1. third transition state in the aqueous cleavage of the Si-Ge bond of SiH2(OH)-GeH3 (a cluster model of SiGe) by F⁻, 3 further explicit waters, etchant at 1 mol/L, associative path; at this point: H transfer: B3LYP-D4/C-PCM Si-Ge bond distance (bond to the leaving group) 4.187 angstrom, imaginary frequency (absolute value) 1170 1/cm